Calculated properties

Task: estimate the r²SCAN result for the metal-to-metal interface of bcc Mo(110) with an interfacial Cl dose of 7.1 × 10¹⁴ at/cm² (bottom layer named first, in-plane close-packed directions parallel) (remark: an idealized interface).
Answer: Bader charge transfer per unit area, Cl (positive when the Cl donates electrons) -5.3 e/nm²